Computed values

bare monoclinic-phase HfO₂ (-111) substrate, surface Hf atom (bonded to 6 O, and to O of the adsorbate; 0.8 Å below the adsorbate-free surface's top heavy atom; one of 2 alike) beside reacted hexafluoroacetylacetone (enol) (split into C5HF6O2 (on Hf) and H (on O)), areal coverage of 0.76 per square nanometer
functional: HSE06 ΔSCF on r²SCAN+rVV10 geometries
remark: its lab check passed, but had no case like this; other products may be lower; less sure for a transition metal in a compound
ΔBE(Hf 4f7/2) vs. the substrate peak: -0.13 eV

isolated neutral Xe–Re atom pair, lowest-energy electronic state found
functional: scalar-relativistic r²SCAN
energy of the HOMO with the atoms 1.5 Å apart: -4.68 eV
energy of the HOMO with the atoms 1.6 Å apart: -4.16 eV
energy of the HOMO with the atoms 1.8 Å apart: -3.51 eV
energy of the HOMO with the atoms 2 Å apart: -3.52 eV
energy of the HOMO with the atoms 2.2 Å apart: -3.91 eV
energy of the HOMO with the atoms 2.4 Å apart: -4.22 eV

YAl3N4 [Cm], Hf on Y's site, an ordered alloy
functional: HSE06 hybrid DFT
remark: a further charge may be stable; this method missed its lab check
highest stable defect charge state: 1 e
minimum stable charge state: 0.00 e

Si₃N₄ (amorphous), reaction Si-N + HF → Si-F + H-N of one molecule with one Si-N bond, one site picked for a low-lying product, d(Si–N) = 1.66 Å, ∠Si–N–Si = 113°, attacked Si bound to 4 N, leaving N to 2 Si
functional: PBE0-D3(BJ) on r²SCAN+rVV10 geometries
remark: a learned potential made the glass
computed E_g(Γ) before the molecule arrives: 4.89 eV

molybdenite (MoS₂) [P6₃/mmc, no. 194], point defect Arᵢ
functional: r²SCAN+rVV10
nearest-neighbor Ar-S distance (charge state 0): 2.66 Å

bare (110) face of tungsten, tetrakis(dimethylamido)hafnium adsorbed on a full inhibitor layer of C6H6 (bound by C6H6 → C6H5* + ½ H2; 2.7 per nm²), less one molecule per cell,, 1.48 nm² surface unit cell
functional: transition-state theory on rev-vdW-DF2//r²SCAN+rVV10
remark: not checked against measurements; with estimated vibrations
log10 k_des (k_des in s⁻¹) for desorption of the intact molecule at 150 °C: 12.0

dried amorphous SiO2, with strained, exposed Si and 1.4 free OH per nm², O atom (bonded to H and C; donating an H bond to O) of intact adsorbed CF3COOH, coverage 0.69 per nm²
functional: HSE06 ΔSCF on r²SCAN+rVV10 geometries
remark: its lab check passed, but had no case like this; one small patch, and a learned potential made the glass; the surface is metastable, as it has a lower form; at best metastable, as a reacted form is lower; less sure, as electrons probably drifted into a level that the hole pulls down
O 1s core-level binding energy (CLBE, from the surface's pre-adsorption vacuum level, aligned to one measured peak): 541.17 eV
ΔBE(O 1s) vs. the substrate peak: 3.01 eV

amorphous Al₂O₃ with 7.2×10¹⁴ OH/cm², MoCl5 adsorbed on a full inhibitor layer of hexanethiol (bound by HexSH + OH* → C6H13S* + H2O; 4.5 per nm²), 1.11 nm² surface unit cell
functional: transition-state theory on optB88-vdW//r²SCAN+rVV10
remark: not checked against measurements; one patch of a glass that a learned potential made; the adsorbed precursor has a lower state, perhaps behind a barrier; the slab has a lower form; with estimated vibrations
log10 k_des (k_des in s⁻¹) for desorption of the intact molecule at 250 °C: 11.0
log10 k_des (k_des in s⁻¹) for desorption of the intact molecule at 400 °C: 12.3
log10 k_des (k_des in s⁻¹) for desorption of the intact molecule at 550 °C: 13.0

an isolated pair of neutral C and W atoms, lowest electronic state found, relative to the separate atoms
functional: scalar-relativistic CCSD(T)
remark: not checked against measurements; lacks spin-orbit coupling, which matters here
V(r = 1.4 Å): -1.540 eV
V(r = 1.5 Å): -3.797 eV

IrAl [Pm-3m, no. 221], disorder due to antisite defects, degree of long-range order η = 0.75, 1 for perfect order, 0 for a random alloy
functional: DFT (PBEsol)
remark: a cell changed shape, which a film might not allow
typical Al–Al nearest-neighbor distance: 2.71 Å
typical nearest-neighbor distance from Al to Ir: 2.52 Å
typical Ir–Ir nearest-neighbor distance: 2.78 Å

amorphous phase of In-Ga-Zn-O with 3:1:2 cation stoichiometry, Zn atom (bonded to 4 O; 3.08 Å from the defect) at an O vacancy holding two H (charge +2; as one H on metal and a hydroxyl; the missing O was bonded to 1 In, 1 Ga and 2 Zn; nearest metals Zn at 1.7 Å, Ga at 2.0 Å, Zn at 2.1 Å, In at 3.0 Å and Ga at 3.4 Å)
functional: r2SCAN meta-GGA
remark: not checked against measurements; a learned potential made the glass; includes a lasting rearrangement of the glass; without the cell's charged background, about 0.2 eV higher per unit of positive charge; with the core hole its sign may differ
initial-state Zn 1s core-level shift (CLS) from the mean Zn binding energy in the defect-free film: 0.07 eV
initial-state contribution to the Zn 1s binding energy shift, referenced to the same atom with no defect present: -0.04 eV

amorphous In-Ga-Zn oxide (In:Ga:Zn = 2:2:1), O atom (bonded to 2 In, 1 Ga and 1 Zn at 2.03 to 2.13 Å), defect-free, quenched sample 6
functional: HSE06 on r²SCAN geometries
remark: such values missed their lab check; a learned potential made the glass; the sign means little, as η is near 1
C_Q (e²qQ/h) of ¹⁷O: -2.55 MHz

H interstitial in amorphous Ga-Zn-O (Ga:Zn = 1:1), mean value over the sites
functional: HSE06 (relaxed in HSE06)
remark: a learned potential made the glass; probably too shallow; leaves out levels buried in the valence band, so may be too shallow
filled Kohn-Sham level of H relative to the conduction band minimum, charge -1: -2.43 eV

the sublimation 1/2 In2(CH2SiMe3)4(OSiMe3)2(s) → InC11H31OSi3(g) (CH2SiMe3 has SMILES C[Si](C)(C)[CH2-]), molecular crystal, space group P-1, 2 formula units per primitive cell
functional: r²SCAN-D4//rev-vdW-DF2
remark: the same calculation in rev-vdW-DF2 missed its lab check on differences between like compounds
energy of sublimation in the static-lattice approximation: 171.7 kJ mol⁻¹
Δ_subH at 298 K (approximated by static Δ_subE − 2RT): 166.7 kJ mol⁻¹

diamond cubic Si [Fd-3m, no. 227], point defect Agᵢ, q = +1, without phonon-carrier scattering
functional: r²SCAN + T-matrix and Boltzmann transport
remark: this method missed its lab check on dopants that give free carriers
κ_L at room temperature with 1 × 10¹⁷ defects/cm³: 163 W/mK
κ_ph (T = 300 K, n_def = 1 × 10¹⁸ cm⁻³): 155 W/mK
κ_ph (T = 300 K, n_def = 1 × 10¹⁹ cm⁻³): 126 W/mK
κ_latt(300 K) at a defect concentration of 1×10²⁰ cm⁻³: 64.0 W/mK

monoclinic (P21/c) ZrO₂ with Ge on 6.25% of cation sites, the dopants filling adjacent cation planes in turn, normal to the polar phase's b axis, relaxed lattice, Zr₃₀Ge₂O₆₄ simulation cell
functional: DFT (PBEsol)
one third of the trace of the static dielectric tensor at fixed strain: 20.2
smallest principal component of the clamped static dielectric tensor: 17.1
middle eigenvalue of the static dielectric tensor at fixed strain: 20.7
largest eigenvalue of the static dielectric tensor at fixed strain: 22.8

one Ag atom on a free-standing pristine TiS₂ monolayer with the octahedral 1T structure, where the atom settles on the sheet
functional: r²SCAN+rVV10
q_Bader(Ag): 0.56 e
μ_Ag (Hirshfeld): 0.00 μ_B
total magnetisation: 0 μ_B
shortest Ag–S interatomic distance: 2.53 Å
shortest Ag–Ti interatomic distance: 3.05 Å

gas-phase negative ion formation via e⁻ + ScCl₃(CO) → ScCl₂(CO)⁻ + Cl
functional: ωB97M-V//ωB97X-D3(BJ)
remark: not checked against measurements; a ground state's spin is unsure
thermochemical threshold E_th(0 K): 3.44 eV

amorphous phase of In-Ga-Zn-O with 2:1:3 cation stoichiometry, In atom (neighbours O at 2.11, 2.15, 2.16 and 2.22 Å; nearest metal In at 3.02 Å; 3.68 Å from the defect) with the most spin in its sphere at an O vacancy holding one H (charge 0; as H on metal; the missing O was bonded to 3 In and 1 Zn; nearest metals In at 2.0 Å, In at 2.1 Å, Zn at 2.4 Å, Zn at 3.2 Å and Zn at 3.2 Å)
functional: LAK on r²SCAN geometries
remark: not checked against measurements; a learned potential made the glass; it may ionize in a larger cell; the isotropic part lacks core polarization; this form is never the stable one in HSE06
A_iso(¹¹⁵In): 2888 MHz
A_min(¹¹⁵In) (hyperfine principal value of smallest magnitude): 2828 MHz
¹¹⁵In HFCC (intermediate-magnitude principal component): 2830 MHz
largest-magnitude principal value of the ¹¹⁵In hyperfine tensor: 3004 MHz

the reaction Mo(CH3)Cl4* + H* → MoCl4* + CH4* on Mo(321)
functional: harmonic transition-state theory on rev-vdW-DF2
remark: this method missed its lab check on barriers; the barrier may be far too high, as the path may not begin at the reactant's lowest pose
log₁₀(k_1/s⁻¹), forward step, per site with θ = 1 for each adsorbed reactant, T = 200 °C: -1.8
log₁₀(k_1/s⁻¹), forward step, per site with θ = 1 for each adsorbed reactant, T = 300 °C: 0.7
log₁₀(k_1/s⁻¹), forward step, per site with θ = 1 for each adsorbed reactant, T = 400 °C: 2.4
log10 of the reverse reaction rate per site in s⁻¹ at unit coverages and 300 °C: -2.5

pristine MgO (100) facet, F atom (bonded to 5 Mg of the surface) of reacted CF2 (split into CO (with O from the slab, on Mg) and 2 × F (on Mg)), areal coverage of 0.71 per square nanometer
functional: r²SCAN ΔSCF on r²SCAN+rVV10 geometries
remark: its lab check passed, but had no case like this; other products may be lower
F 1s core-level binding energy (CLBE, from the surface's pre-adsorption vacuum level, aligned to one measured peak): 690.25 eV

interstitial oxygen in low-density amorphous InGaZnO₄ (5.24 g/cm³), at a site where it rests at charge 0 as a peroxide ion, with O bonded to Ga at 1.93 Å, In at 2.28 Å, and O bonded to Zn at 1.96 Å, In at 2.22 Å, Fermi level at the conduction band minimum, against ½O2
functional: HSE06 (relaxed in HSE06)
remark: a learned potential made the glass; not checked against measurements, and a related check on crystals missed; one site in one model
defect formation energy, q = 0: 1.10 eV
defect formation energy, q = -2: -0.73 eV

amorphous phase of In-Ga-Zn-O with 4:1:1 cation stoichiometry, O atom (bonded to 3 In and 1 Zn; 2.69 Å from the defect) at an O vacancy holding two H (charge 0; as two H on metals; the missing O was bonded to 3 In and 1 Zn; nearest metals In at 2.1 Å, In at 2.1 Å, In at 2.1 Å, In at 3.3 Å and In at 3.8 Å)
functional: LAK on r²SCAN geometries
remark: such values missed their lab check; a learned potential made the glass; includes a lasting rearrangement of the glass
C_Q (e²qQ/h) of ¹⁷O: 2.01 MHz

surface reaction SiCl₂OH_ads → SiCl₂_ads + OH_ads on tetragonal MoSi₂(112), Si termination
functional: harmonic transition-state theory on r²SCAN+rVV10//rev-vdW-DF2
remark: the same calculation in rev-vdW-DF2 missed its lab check on barriers
log10 of the forward rate coefficient in s⁻¹ at 200 °C: 11.4
log10 of the forward rate coefficient in s⁻¹ at 300 °C: 11.7
log10 of the forward rate coefficient in s⁻¹ at 400 °C: 11.8
log10 of the reverse reaction rate per site in s⁻¹ at unit coverages and 300 °C: 9.8